crystal & space group & method & mean atomic volume [Å3/atom] \\
\hline
tetragonal Ba₈As₅At & I-4 & r²SCAN+rVV10 & 36 \\
monoclinic cesium copper zinc chloride CsCuZn₂Cl₆ & C2/c & r²SCAN+rVV10 & 29 \\
monoclinic Y₂RhGeSi & C2/m & r2SCAN & 20 \\
orthorhombic barium silver germanide BaAgGe & Pmma & r2SCAN & 29 \\
tetragonal titanium rhodium germanide TiRh₆Ge & P4/mmm & r2SCAN & 14 \\
tetragonal calcium magnesium platinum silicide Ca₂MgPt₄Si₃ & P-4m2 & r2SCAN & 18 \\
NbRh2Au & P4/mmm & r2SCAN & 15 \\
CmBr2Cl6 & P-1 & r²SCAN+rVV10 & 30 \\